Calculated properties

Within HSE06, a near-interface N vacancy complexed with 2 H atoms for Si₃N₄ on the polar faces of GaN (1.5 Å into amorphous Si₃N₄ from interface 1 (Ga face, (0001), of GaN)) (remark: one site in one model; its rebonding leaves an atom further out short of a bond) is found to have a net spin moment (charge state 0) of 1 μB and a largest Hirshfeld spin of one atom, on Si (charge state 0) of 0.50 μB.